Computed values

Crystal, Case, Functional, Remark, (+2/0) charge transition level above the VBM of amorphous Al2O3 [eV]
oxygen vacancy (V_O) close to the interface between amorphous Al2O3 and amorphous SiO2, "1.4 Å deep in the a-SiO2 layer measured from interface 2, bonded to 1 Al and 1 Si", HISS, one site in one model; not converged with the cell's size; the same calculation in HSE06 missed its lab check, 3.72